Calculations on GaAlBi2 in I-42d with Meep, on r2SCAN+rVV10 yield a wire-grid extinction ratio at 365 nm of 53.1 dB and a wire-grid transmittance at 365 nm of 58 %.